Simulation summary

Calculations on SrCo4O8 [C2/m] (at 600 K) with r²SCAN+U yield an ω at 50% κph accumulation of 180 cm^-1 and an ω at 90% κph accumulation of 358 cm^-1.

Calculations on CsBaVS4 [Pnma] (at 300 K) with r²SCAN+rVV10 yield an ω at 50% κph accumulation of 29 cm^-1 and an ω at 90% κph accumulation of 85 cm^-1.

Calculations on AgIn5Se8 [P-42m] (at 600 K) with r²SCAN+rVV10 yield an ω at 50% κph accumulation of 29 cm^-1 and an ω at 90% κph accumulation of 67 cm^-1.

Calculations on Sr5Ca3Te8 [R-3m] (at 300 K) with r²SCAN+rVV10 yield an ω at 50% κph accumulation of 50 cm^-1 and an ω at 90% κph accumulation of 91 cm^-1.